Simulation summary

- tetragonal digallium pentatelluride (space group I4/m, no. 87): r2SCAN+rVV10 average atomic basin volume of gallium from Bader analysis 16.7 Å^3, average atomic basin volume of tellurium from Bader analysis 37.3 Å^3
- TiNbSn2Sb2 (space group P4mm): r2SCAN ΔHf -0.21 eV per atom